DFT results

According to LDA, BaGa₃Au₂ (P-3m1) (remark: doubtful: the cell and its end members may not have kept one structure) has a ΔH_mix relative to BaGa₅ (P6/mmm) and BaAu₅ (P6/mmm) of -154.5 meV/atom. According to r2SCAN, a neutral N interstitial in wurtzite AlN (P63mc) (48-atom cell) has a net μ_spin per cell of 1 Bohr magnetons and a maximum spin magnetic moment on a single atom of 0.299 Bohr magnetons. At the PBEsol level, Ga₂PSb (P-4m2) shows a V/N of 24.0 A^3/atom. At the PBE level, TiSiO₄ (I-4m2) (remark: doubtful: it includes the strain energy of another functional's geometry) shows a ΔH_mix relative to TiO₂ (I41/amd) and SiO₂ (I41/amd) of 37.21 meV/atom. According to PBE, SrFe2As2 (I4/mmm) (remark: doubtful) has an E_form of -0.52 eV atom⁻¹. According to PBEsol, a ZrTiSi₄(110) slab (F222) (d_slab = 8.6 Å) has a work function of 4.04 eV. At the LDA (VWN) level, an isolated sheet of 2H-VS₂ (1-layer) shows a density of states N(E) averaged over approximately E_F ± 0.2 eV of 0.925 states/eV per atom, a degree of spin polarisation around E_F of -7.72 % and a maximum spin magnetic moment on a single atom of 0.224 Bohr magnetons. At the r2SCAN level, an isolated sheet of InSe shows a VBM depth below vacuum of 6.21 eV. According to HSE06, neutral hydrogen at an interstitial site (Hᵢ) in zinc blende SiGe (calculated in a cell of 54 atoms) has a maximum spin magnetic moment on a single atom of 0.175 Bohr magnetons. According to LDA, a LiFeSSe(11-20) slab (P3m1) (d_slab = 8.8 Å) (remark: doubtful) has an average nearest-neighbor distance of 2.221 angstrom, a distance between the top and bottom atomic planes of the slab of 8.349 angstrom and a minimum interatomic distance of 2.042 angstrom. At the PW91 level, a neutral selenium antisite on the lead site (Se_Pb) (next to 5 S and 1 Se) in Pb₃S₂Se (P-1) (36-atom cell, μ_i = μ_i(pure element)) (remark: doubtful: it includes the strain energy of another functional's geometry) shows a formation energy of 2.66 eV. According to PBEsol, a neutral H interstitial in K2PtF6 (P-3) (27-atom cell) has a net μ_spin per cell of 1 Bohr magnetons and a maximum spin magnetic moment on a single atom of 0.646 Bohr magnetons.